Simulation summary

We ran DD-r2SCAN on Fe_{Hf} in hafnon (HfSiO4) (net spin 6 μB at charge 0 and 5 μB at charge -1) (remark: the spin is unsure; such values missed their lab check) and found that its effective phonon energy at charge 0, 0/-1 configuration coordinate is 32 meV, its Franck–Condon relaxation energy in charge state -1 after a vertical transition from charge state 0 is 1.55 eV, its dimensionless Huang–Rhys coupling constant S for the defect relaxing in charge state -1 from its charge 0 geometry is 42, its effective phonon energy at charge -1, 0/-1 configuration coordinate is 32 meV and its emission bandwidth at 0 K for electron capture by a center of charge 0 is 0.60 eV.

When Zn_{Ti} in rutile TiO2 [#136] (net spin 1 μB at charge -1 and 0 μB at charge -2) is calculated with DFT-HSE06 (remark: one charge is never the lowest (negative U); depends on the cell's size; such values missed their lab check), the effective phonon energy at charge -1, -1/-2 configuration coordinate is 29 meV, the Franck–Condon relaxation energy in charge state -2 after a vertical transition from charge state -1 is 1.49 eV, the dimensionless Huang–Rhys coupling constant S for the defect relaxing in charge state -2 from its charge -1 geometry is 40, the effective phonon energy at charge -2, -1/-2 configuration coordinate is 33 meV and the emission bandwidth at 0 K for electron capture by a center of charge -1 is 0.55 eV.

We ran DFT-r2SCAN on Mg_{Hf}–V_{O} in monoclinic HfO2 [#14] (on the O site with 3 Hf neighbours at a mean 2.08 Å, net spin 1 μB at charge +1 and 0 μB at charge 0) (remark: one charge is never the lowest (negative U); such values missed their lab check) and found that its effective phonon energy at charge +1, +1/0 configuration coordinate is 24 meV, its Franck–Condon relaxation energy in charge state 0 after a vertical transition from charge state +1 is 1.24 eV, its dimensionless Huang–Rhys coupling constant S for the defect relaxing in charge state 0 from its charge +1 geometry is 33, its effective phonon energy at charge 0, +1/0 configuration coordinate is 32 meV and its emission bandwidth at 0 K for electron capture by a center of charge +1 is 0.58 eV.

When Ti on Ge's site in alpha-quartz GeO2 [P3121] (net spin 1 μB at charge +1 and 0 μB at charge 0) is calculated with DFT-HSE06 (remark: the same atoms are lower as another defect; such values missed their lab check), the effective phonon energy at charge +1, +1/0 configuration coordinate is 30 meV, the Franck–Condon relaxation energy in charge state 0 after a vertical transition from charge state +1 is 1.40 eV, the dimensionless Huang–Rhys coupling constant S for the defect relaxing in charge state 0 from its charge +1 geometry is 30, the effective phonon energy at charge 0, +1/0 configuration coordinate is 42 meV and the emission bandwidth at 0 K for electron capture by a center of charge +1 is 0.62 eV.

When Ti_{Y} in bixbyite Y2O3 (on the Y site with 6 O neighbours at a mean 2.28 Å, net spin 1 μB at charge +2 and 0 μB at charge +1, in a metastable form at charge +1) is calculated with DFT-r2SCAN (remark: one charge would lose its carrier to a band; such values missed their lab check), the effective phonon energy at charge +2, +2/+1 configuration coordinate is 22 meV, the Franck–Condon relaxation energy in charge state +1 after a vertical transition from charge state +2 is 1.08 eV, the dimensionless Huang–Rhys coupling constant S for the defect relaxing in charge state +1 from its charge +2 geometry is 31, the effective phonon energy at charge +1, +2/+1 configuration coordinate is 29 meV and the emission bandwidth at 0 K for electron capture by a center of charge +2 is 0.49 eV.

We ran DFT-r2SCAN on Si_{Al}–V_{Al} in AlN (net spin 2 μB at charge +2 and 3 μB at charge +1, in a metastable form at charge +2) (remark: may be a broken-symmetry spin state; the spin is unsure; the pair isn't bound at some charges; one charge would lose its carrier to a band; such values missed their lab check) and found that its effective phonon energy at charge +2, +2/+1 configuration coordinate is 53 meV, its Franck–Condon relaxation energy in charge state +1 after a vertical transition from charge state +2 is 0.49 eV, its dimensionless Huang–Rhys coupling constant S for the defect relaxing in charge state +1 from its charge +2 geometry is 7.5, its effective phonon energy at charge +1, +2/+1 configuration coordinate is 51 meV and its emission bandwidth at 0 K for electron capture by a center of charge +2 is 0.43 eV.

When Ba on Zr's site in monoclinic ZrO2 [P21/c] (net spin 1 μB at charge +1 and 0 μB at charge 0) is calculated with DFT-HSE06 (remark: the same atoms are lower as another defect; such values missed their lab check), the effective phonon energy at charge +1, +1/0 configuration coordinate is 35 meV, the Franck–Condon relaxation energy in charge state 0 after a vertical transition from charge state +1 is 1.46 eV, the dimensionless Huang–Rhys coupling constant S for the defect relaxing in charge state 0 from its charge +1 geometry is 34, the effective phonon energy at charge 0, +1/0 configuration coordinate is 38 meV and the emission bandwidth at 0 K for electron capture by a center of charge +1 is 0.64 eV.

We ran DFT-r2SCAN on V_{Ga}–H_{i} in monoclinic Ga2O3 (on the Ga site with 4 O neighbours at a mean 1.84 Å, net spin 2 μB at charge +2 and 1 μB at charge +1) (remark: the same atoms are lower as another defect; one vibration describes it poorly; such values missed their lab check) and found that its effective phonon energy at charge +2, +2/+1 configuration coordinate is 19 meV, its dimensionless Huang–Rhys coupling constant S for the defect relaxing in charge state +1 from its charge +2 geometry is 73 and its effective phonon energy at charge +1, +2/+1 configuration coordinate is 28 meV.